Calculated properties

When the band of the umbrella of CH3 bonded to Si (3 modes per cell) at the reacting site before the step O-SiMe3* + GaMe3 → O-GaMe2* + SiMe4 (earlier: SiMe3(NMe2) binds at O-H and loses NMe2 as HNMe2) on α-cristobalite SiO2(101) with 4.9 single silanols per nm² (1.6 nm² cell) is calculated with rev-vdW-DF2 (remark: such values missed their lab check in r2SCAN+rVV10), the intensity-weighted centroid of the harmonic frequencies is 1243 1/cm.